Simulation summary

| Compound | Space group | Case | Theory | Theoretical energy gap [eV] |
|---|---|---|---|---|
| K2TeBr4 | I4/mmm | on the lattice of K2TeI4 | RS-DDH | 4.2 |
| CaInSCl | R3m | - | optB88-vdW | 2.3 |
| Ti3Ge5As | C2 | - | HSE | 0.0 |
| ZrPtZn | Cmcm | - | rMS-RPBEl | 0.0 |